Q: What does PET-OMat-S (machine-learned potential) give for ordered MgHf1.5Zr0.5In (space group Fmmm)?
A: The shear modulus (Hill average) is 44.36 GPa, the Young's modulus (Hill average) is 113.8 GPa, the highest zone-centre vibration of the computed cell is 268.7 cm⁻¹, the energy of mixing from MgZr2In and MgHf2In in the P4/mmm structure is -1.100 meV/atom, the Poisson's ratio (Hill average) is 0.283 and the longitudinal speed of sound in a polycrystal is 4.098 km/s.

Q: What does HSE06 give for Cr_Ti in geikielite (MgTiO3) (sublattice concentration 1/8)?
A: The substitution energy is 4.34 eV.

Task: estimate the r²SCAN+SOC result for Rh_Cu (site 2 of 2) in kesterite Cu2ZnGeTe4 (sublattice concentration 1/8) (remark: doubtful: it includes the strain energy of another functional's geometry).
Answer: substitution energy 0.77 eV

Q: What does MS-PBEl give for the (110) surface of ZrPd2In (space group Fm-3m) (9.2 Å film)?
A: The work function is 3.85 eV.

Task: estimate the SG4 result for Au6Ag2Zn3(100) (space group C2/m) (13.9 Å slab).
Answer: work function 4.59 eV

Q: What does PET-OMAD-S (machine-learned potential) give for neutral As_i in Hg2AsCl2 (space group C2/m) (40-atom supercell, referenced to the pure elements)?
A: The formation energy is 0.93 eV.

Task: estimate the LDA result for Ti2TaCu6 (space group P6/mmm).
Answer: density of states within about 0.2 eV of the Fermi level 0.515 states/eV per atom

Task: estimate the r2SCAN result for Ta2Nb3Fe (space group Cm).
Answer: mean distance from Ta to its 8 nearest neighbours 2.804 Å and mean distance from Nb to its 8 nearest neighbours 2.821 Å